Calculated properties

monoclinic Ti8YbO6 in C2/m, (001)-oriented surface / r2SCAN / surface energy per unit area 1.1 J m-2